{"formula": "CaAlO(BO3)", "sg": "Ccc2, orthorhombic", "xc": "r2SCAN", "formation energy from the elements [eV/atom]": -3.14}
{"formula": "Ta2ReB2", "sg": "P4/mbm, tetragonal", "xc": "r2SCAN", "formation energy from the elements [eV/atom]": -0.77}
{"formula": "Sc2RuAl3", "sg": "P63/mmc, hexagonal", "xc": "r2SCAN", "formation energy from the elements [eV/atom]": -0.70}
{"formula": "AgSe", "sg": "C2/m, monoclinic", "xc": "optB86b-vdW", "formation energy from the elements [eV/atom]": 0.04}